Simulation summary

Crystal	Space group	System	Theory	Remark	Result
RuIr2Sn7	Fmm2	-	DFT (r2SCAN)	-	field gradient Vzz (Ru) -3.79 ×10²¹ V/m²; field gradient's asymmetry (Ru) 0.05; quadrupole coupling size (Ru) 42.2 MHz; highest NQR line (Ru) 12.6 MHz
Mg2InTi3S8	R-3m	-	DFT (r2SCAN)	-	band centre from the Fermi level (filled shells, S 3p) -3.68 eV
LaCoNi4	Cmmm	-	r²SCAN with spin–orbit coupling	-	orbital moments (spins along a, La) -0.005 μB; orbital moments (spins along a, Co) 0.072 μB; orbital moments (spins along c, La) -0.005 μB; orbital moments (spins along c, Co) 0.093 μB
MgNiIrSn	I-4m2	193Ir Mössbauer parameters	DFT (r2SCAN)	-	isomer shift against Ir metal (Ir) -0.36 mm/s
Cu5Ag4	I4/mmm	-	DFT (r2SCAN)	-	volume 14 Å³ per atom
ScPtSn	P-62c	-	DFT (r2SCAN)	-	mean interband ε2 from 800 to 2500 nm 21
LaMg2Al9	R-3m	-	DFT (r2SCAN)	metallic, and in good metals electrons carry most of the heat	bulk over shear modulus 2.24; longitudinal sound speed 6.09 km/s; transverse sound speed 3.22 km/s; mean sound speed 3.60 km/s; Debye temperature 400 K; minimum lattice thermal conductivity 0.97 W/(m K)
W2NCl8	P-1	-	r²SCAN+U+rVV10	-	electrons per atom (filled shells, W 5d) 3.6; band centre from the valence band top (filled shells, W 5d) -4.20 eV; electrons per atom (filled shells, N 2p) 3.7; band centre from the valence band top (filled shells, N 2p) -4.10 eV; electrons per atom (filled shells, Cl 3p) 5.3; band centre from the valence band top (filled shells, Cl 3p) -2.76 eV
Ta5Rh	Cmmm	-	DFT (r2SCAN)	-	elastic constant (C44) 95.5 GPa; elastic constant (C55) 59.7 GPa; elastic constant (C66) 86.1 GPa
Sc2Pt2Al3Ge	Cm	-	DFT (r2SCAN)	-	formation energy -1.0 eV per atom
C20H14N2O2	P21/c	-	r²SCAN with spin–orbit coupling	-	r2SCAN gap with the coupling 1.65 eV
orthorhombic RbFeO2	-	-	r²SCAN+U	-	nearest neighbours (Fe–O) 1.87 Å; nearest neighbours (Rb–O) 2.83 Å
Rb2EuMgBi2	P-4m2	151Eu Mössbauer spectrum	r²SCAN+rVV10	-	isomer shift against EuF3 (Eu) -9.1 mm/s; quadrupole coupling (Eu) 2.89 mm/s; field gradient Vzz (Eu) 2.30 ×10²¹ V/m²; field gradient's asymmetry (Eu) 0.00
K2CdGeTe4	I-42m	-	r²SCAN+rVV10 shifted to the HSE06 gap	-	computed onset above band gap 0.74 eV; onset of direct absorption at 10 per μm 2.35 eV; direct absorption at 589 nm 2.6 per μm; efficiency of an ideal solar cell 0.5 μm thick by direct absorption 16.2 %
Fr2AuBr7	I4/mmm	-	r²SCAN+rVV10	-	electron effective mass 0.38 electron masses
TiGaAl	I41/amd	-	DFT (r2SCAN)	-	field gradient Vzz (Ti) 1.58 ×10²¹ V/m²; field gradient's asymmetry (Ti) 0.97; quadrupole coupling size (Ti) 9.42 MHz; highest NQR line (Ti) 1.81 MHz; field gradient Vzz (Ga) -5.67 ×10²¹ V/m²; field gradient's asymmetry (Ga) 0.98
PtSnP	P21/c	-	DFT (r2SCAN)	-	interband onset 0.42 eV; sunlight absorbed by an opaque piece 51 %; daylight through a 10 nm film 20 %; width of hyperbolic range 0.00 eV; mean interband ε2 from 800 to 2500 nm 12
SrAg2Zn2	I4/mmm	-	DFT (r2SCAN)	-	absorption of a small sphere in water (400 to 700 nm) 20 μm²/μm³; absorption of a small sphere in water (700 to 1350 nm) 3.2 μm²/μm³
Cu2PdGeS4	I-42m	-	DFT (r2SCAN)	-	electrons per atom (filled shells, Cu 3d) 9.6; band centre from the Fermi level (filled shells, Cu 3d) -2.40 eV; electrons per atom (filled shells, Pd 4d) 9.1; band centre from the Fermi level (filled shells, Pd 4d) -2.53 eV; electrons per atom (filled shells, Ge 4s) 1.3; band centre from the Fermi level (filled shells, Ge 4s) -10.70 eV
Pt6ZnSb	P4/mmm	-	DFT (r2SCAN)	-	states at Fermi level with spin-orbit coupling 0.44 per eV per atom
NbW3Te6Se2	Pmm2	-	r²SCAN+rVV10	-	nearest neighbours (Nb–Se) 2.56 Å; nearest neighbours (W–Se) 2.57 Å; nearest neighbours (W–Te) 2.72 Å
Rh6CuZn	C2/m	-	DFT (r2SCAN)	-	reflectance (450 nm) 72 %; reflectance (550 nm) 76 %; reflectance (633 nm) 76 %; reflectance (650 nm) 76 %
LuScIn	P63/mmc	-	DFT (r2SCAN)	-	quadrupole coupling size (Sc) 10.2 MHz; highest NQR line (Sc) 2.19 MHz; field gradient Vzz (In) 3.99 ×10²¹ V/m²; field gradient's asymmetry (In) 0.00; quadrupole coupling size (In) 74.5 MHz; highest NQR line (In) 12.4 MHz
Ta5NbTe12	C2/m	-	r²SCAN+rVV10	-	field gradient Vzz (Nb) -8.26 ×10²¹ V/m²; field gradient's asymmetry (Nb) 0.01; quadrupole coupling size (Nb) 63.9 MHz; highest NQR line (Nb) 10.7 MHz